Computed values

1. W<sub>3</sub>MoSe<sub>2</sub>Te<sub>6</sub> (space group P3m1, No. 156), under uniaxial strain of +1.2% in the [1-100] direction: HSE06 hybrid DFT computed energy band gap 0.53 eV